According to r2SCAN meta-GGA, the Be-Si pair (Be$_\text{Al}$–Si$_\text{Al}$) in B3 aluminum arsenide (lowest-energy configuration for each charge state) (remark: not checked against measurements) has a relaxation volume of the defect with charge 0 of -15.4 Å³, a lowest (most negative or least positive) strain derivative of the formation energy among defect orientations, (001) biaxial tension, q = 0 of 76 meV/%, a maximum dE_f/dε over defect orientations for biaxial tensile strain in the (001) plane, charge state 0 of 78 meV/%, a rate of change of the formation energy with uniaxial-stress tensile strain along [110], q = 0, lowest value over orientations of 37 meV/% and a dE_f/dε for uniaxial stress ∥ [110] (ε > 0 in tension, q = 0, max. over orientations) of 38 meV/%.
At the r2SCAN with HSE06 band edges level, a Ca-for-In substitution in wurtzite indium nitride in P6$_{3}$mc (μ$_{i}$ = μ$_{i}$(pure element) for every species) (remark: an unsure finite-size correction; not checked against measurements) shows a ΔH$_{f}$ (E$_{F}$ = E$_{VBM}$ + E$_{g}$/2) of 0.15 eV and a most stable charge state with the Fermi level at midgap of -1 e.
According to r2SCAN meta-GGA, La in place of Hf at the (110) twin boundary in m-HfO$_{2}$ (most stable site, charge -1, one solute atom per 1.15 nm²) (remark: no finite-size charge correction) has a shortest La–O interatomic distance involving the solute of 2.28 Å, a Bader charge of the La solute of 2.15 e and a Voronoi volume of the La solute of 12.2 Å³.
According to r2SCAN meta-GGA, layered hexagonal ZnO alloyed with Na and Y (4.17% and 4.17% of the cation sublattice, respectively), flat layers imposed (stress-free, Zn$_{44}$Na$_{2}$Y$_{2}$O$_{48}$ SQS supercell, one configuration) (remark: not checked against measurements) has a total energy difference with respect to the wurtzite phase of 95.2 meV per formula unit.
At the rev-vdW-DF2 level, the surface step Al(Me-amd)(C$_{2}$H$_{5}$)* → Al(C$_{2}$H$_{5}$)* + Me-amd* on the Al/Ru-terminated RuAl(110) surface (Me-amd: N,N'-dimethylacetamidinate) (remark: this method missed its lab check) shows a forward activation barrier from the adsorbed reactant of 0.32 eV.
At the LC-ωPBE-D3(BJ)/SMD//B3LYP-D4 level, the hydrolysis of the Si–C bond of Si(OH)$_{3}$-CH$_{3}$ (a low-k organosilicate cluster model) in aqueous solution (2 further explicit waters, in pure water, an alternative to the lowest path found, dissociative path) (remark: this method missed its lab check; rough, as a constrained structure stands in for a saddle) shows an activation free energy at 25 °C (largest rise from the reactants or any earlier minimum) of 219.0 kJ/mol.
According to HSE06 on r2SCAN geometries, a single interstitial Fe atom in a-Si$_{3}$N$_{4}$ (ground-state site in each structural model, averaged over models) (remark: not checked against measurements; a learned potential made the glass; the guest binds to a flaw of the glass in some cells; this method may prefer other sites; charge or spin leaves the guest in some cells; an electronic state is unsure) has an acceptor ionization energy (0/-) of 2.94 eV.
According to rev-vdW-DF2, the band of the symmetric C-H stretch of CH3 bonded to Ga (one mode per cell) at the reacting site after the step GaMe3 → GaMe2* + Me* on clean Mo(110) (slab model with a cell area of 1.1 nm²) (remark: such values missed their lab check in r2SCAN+rVV10; the product may have lower forms) has a wave number (harmonic) of 2936 cm⁻¹.
According to LAK on r2SCAN geometries, Zn$_{2}$SnO$_{4}$ (P$_{4122}$) with Ce at 3.12% of the Zn positions and a dopant density of 7.7×10^20 cm^-3 (charge-neutral periodic doping, site bonded to 4 oxygen atoms, cell fixed to the undoped r2SCAN lattice, no spin-orbit interaction) (remark: the same calculation in HSE06 missed its lab check; the relaxation didn't fully converge; the Fermi level is uncertain) has an E$_{F}$ − E$_{VBM}$ of 3.264 eV and a shift of the absorption edge to higher energy of 0.994 eV.
At the r2SCAN with a full core hole level, an O atom (neighbours Ga at 1.94 Å (which has 5 O), Ga at 2.03 Å (6 O), In at 2.16 Å (5 O), In at 2.36 Å (6 O)) in indium gallium oxide (amorphous, 1 In per 2 Ga) (quenched structure 7, no defects, broadening of 1 eV, energy axis shifted so the ZnO peak matches experiment) (remark: such values missed their lab check; a learned potential made the glass) shows an oxygen K-edge XAS onset (0.25 Mb cross-section threshold) of 532.01 eV, an O K-edge XAS centroid (528–548 eV) of 538.47 eV, a position of the 1st of 3 absorption peaks at the O K edge of 534.8 eV, an energy of the 2nd of 3 peaks in the O K-edge XANES of 538.5 eV and an O K-edge absorption peak energy (3rd of 3 peaks) of 546.8 eV.
At the r2SCAN molecular dynamics level, the recoil ejection of W from the surface of clean W(211) (outward impulse perpendicular to the surface on the uppermost W atom with 8 W–W bonds to the slab, recoil energy 10.59 eV, 0 K cell of area 0.98 nm², single simulation) shows a backward pull on the W atom 16.35 fs into the trajectory of 4.86 eV/Å, a backward pull on the W atom 35.12 fs into the trajectory of 4.35 eV/Å, a backward pull on the W atom 53.43 fs into the trajectory of 3.32 eV/Å, a backward pull on the W atom 79.5 fs into the trajectory of 2.58 eV/Å, a backward pull on the W atom 111.63 fs into the trajectory of 1.84 eV/Å and a backward pull on the W atom 147.63 fs into the trajectory of 1.26 eV/Å.
At the r2SCAN-D4//ωB97X-D3(BJ) level, the gas-phase oxidative addition Rh(C$_{2}$H$_{4}$)(acac) + CH$_{3}$OH → RhH(C$_{2}$H$_{4}$)(CH$_{3}$O)(acac) (acac: acetylacetonate) (remark: the same calculation in ωB97M-V missed its lab check on activation energies) shows an enthalpy of activation at 298 K (singlet pathway, from separated reactants) of -32.6 kJ/mol.
According to HSE06 hybrid DFT, the W-F pair (W$_\text{In}$–F$_\text{i}$) in monoclinic IGZO (InGaZnO$_{4}$) in P2/m (Ga and Zn ordered in rows, charge +1, spin 1/2, on the In site with 6 O at a mean 2.19 Å, about Cs symmetry, nucleus: Ga with 5 O at 1.86 to 2.09 Å, 3.64 Å from the atom with the most spin) (remark: sensitive to the k-mesh; the isotropic part lacks core polarization) has a gallium-69 hyperfine parameter along the principal axis of weakest coupling of 10.4 MHz, a ⁶⁹Ga A-tensor eigenvalue of intermediate magnitude of 10.7 MHz and a ⁶⁹Ga A-tensor eigenvalue of largest magnitude of 12.2 MHz.
At the r2SCAN meta-GGA level, the C-Si pair (C$_\text{N}$–Si$_\text{B}$) in zincblende boron nitride (net charge 0 e) (remark: such values missed their lab check) shows a mean initial-state N 1s binding energy shift of 3 atoms at 2.1 Å from the defect centre, relative to the pristine crystal of 0.18 eV, a mean initial-state N 1s binding energy shift of 5 atoms at 2.7 Å from the defect centre, relative to the pristine crystal of -0.10 eV and a mean initial-state N 1s binding energy shift of 3 atoms at 3.2 Å from the defect centre, relative to the pristine crystal of -0.26 eV.
According to r2SCAN on r2SCAN+rVV10 geometries, a Hf atom (bonded to 4 Cl, and to O of the surface) of intact adsorbed HfCl4 on hydroxylated (0001) surface of wurtzite ZnO with 5.6 bridging OH groups per nm² (coverage = 0.92/nm2) (remark: the slab has an unscreened polarization field; a bond of the surface opens) has a ground-state q$_{Bader}$(Hf) of 2.38 e.
According to ωB97M-V/SMD//B3LYP-D4, aqueous acid attack by H$_{3}$O⁺ on cluster-modeled SiO$_{2}$ (Si(OSiH$_{3}$)(OH)$_{2}$-OSiH$_{3}$) with hydrolytic Si-O bond rupture (6 additional explicit H₂O, etchant at 1 mol L⁻¹, associative reaction path) (remark: this method missed its lab check; probably too high, as the hydronium must stay beside the bond) has an electronic energy of the entrance-channel complex relative to the separated-reactant asymptote of -53.4 kJ/mol, a ΔE‡_el (separated reactants → TS1, Si-O bond formation) of 0.1 kJ/mol, an electronic energy of the first intermediate (adduct) relative to the separated reactants of -9.6 kJ/mol, a relative electronic energy of TS2 (H transfer, separated reactants as zero) of 4.4 kJ/mol, an electronic energy of the second intermediate (adduct) relative to the isolated reactants of -2.1 kJ/mol and a third-transition-state electronic energy ΔE measured from the isolated reactants (Si–O bond scission accompanied by H transfer) of 12.0 kJ/mol.
At the DD-r2SCAN level, a C-for-La substitution in hexagonal lanthanum oxide in P$\bar{3}$m1 (net magnetization 0 μB (q = -1), 1 μB (q = -2), metastable geometry for q = -1) (remark: it has rearranged away from the named sites; one charge is never the lowest (negative U); the same atoms are lower as another defect; such barriers missed their lab check, and real ones can be far lower) shows a classical electron trapping barrier from configuration-coordinate potential energy curves, defect charge -1 before capture of 0.00 eV and a ΔE$_{b}$ for e⁻ capture (Marcus), initial charge state -1 of 0.00 eV.
According to r2SCAN meta-GGA, the F-Y pair (F$_\text{O}$–Y$_\text{Al}$) in corundum (alumina) (net charge -1 e) has an atoms-in-molecules (AIM) charge of one oxygen atom 3.4 Å from the defect's center of -1.64 e.
According to RPBE//r2SCAN+rVV10, the etch step (*N)SiF3 + HF(g) + HF(g) → *NH + HF(g) + SiF4(g) (HF breaking the last Si-N back bond, with a second HF as the proton's relay; once the site has reacted with 2 HF) on β-Si$_{3}$N$_{4}$(0001) with a mixed termination of 6.0 OH nm⁻² and 6.0 NH nm⁻² (lateral cell size: 1.50 nm²) (remark: r2SCAN+rVV10 missed its lab check on barriers; the surface is metastable, as it has a lower form) has an E(TS) − E(separated reactants) of 1.24 eV.
According to PBEsol on r2SCAN+rVV10 geometries, the short-circuited Mo(110)/Pca2_1-HfO$_{2}$(001)/Mo(110) heterostructure (8 cation planes thick, bcc Mo strained to fit the film, abrupt single-domain model, polarization counted from cubic fluorite, with 1/2 O removed for each outermost cation at its top interface, polarized toward the top interface) (remark: the same calculation in HSE06 missed its lab check) has an E$_{C}$ − E$_{F}$ at the interface that the polarisation points away from of 1.50 eV, an n-type Schottky barrier with polarisation pointing towards the interface of 0.83 eV, a hole injection barrier at the electrode from which the polarization points away of 2.84 eV and a hole Schottky barrier height with polarization pointing toward the interface of 3.52 eV.
According to r2SCAN-D4//ωB97X-D3(BJ), the reactant complex of the gas-phase oxidative addition Ir(Me-amd)(CO) + H$_{2}$O → IrH(Me-amd)(OH)(CO) (Me-amd = N,N'-dimethylacetamidinate) (singlet; Me-amd: N,N'-dimethylacetamidinate) (remark: not checked against measurements) has a 298 K enthalpy referenced to the isolated reactants of -103.4 kJ/mol.
According to LAK on r2SCAN geometries, a Ga atom (with a share of the trapped electrons; neighbours O at 1.84, 1.91 and 1.94 Å; nearest metal Ga at 2.40 Å; 3.2 Å from the defect) at interstitial H (charge -1; as a hydroxyl; nearest metals Ga at 2.5 Å, Ga at 2.8 Å, Ga at 2.8 Å, Ga at 2.8 Å and Zn at 3.2 Å) in gallium zinc oxide (amorphous, 5 Ga per 1 Zn) (remark: such values missed their lab check; a learned potential made the glass; metals trap two of the electrons) has a ⁷¹Ga C_Q of -24.5 MHz and a quadrupole asymmetry parameter η of 0.25.
At the rev-vdW-DF2 level, AlClI$_{2}$ on the Al/Co-terminated (110) surface of CoAl at an initial Cl coverage of 6.6 atoms nm⁻² (periodic surface cell of 0.91 square nanometres) (remark: the layer rearranges into a higher form than its reference, and a lower one may exist) shows a total net Bader charge summed over the adsorbate atoms of -0.18 e, a ΔWF on adsorption of 0.45 eV and a highest adsorbate normal-mode frequency (harmonic approximation) of 344 cm⁻¹.
At the optB88-vdW//rev-vdW-DF2 level, the SiH$_{4}$* → SiH$_{3}$* + H* step on a NiSi(111) slab with Ni/Si termination and 1.3 iPr-amd per nm² already adsorbed (1.54 nm² cell, iPr-amd: N,N'-diisopropylacetamidinate) (remark: the same calculation in rev-vdW-DF2 missed its lab check on clean surfaces' barriers; any barrier to entering the layer is left out; no saddle was found on the path) shows a highest energy on the proposed pathway, relative to the vapor-phase reactant of -0.06 eV.